lithium calcium hafnium nitride (Li$_2$Ca$_3$Hf$_8$N$_{12}$) [R-3m]; r²SCAN+rVV10; formation energy: -1.8 eV per atom
barium thallium phosphide (BaTlP) [P6$_3$/mmc]; r²SCAN+rVV10; calculated band gap: 0.0 eV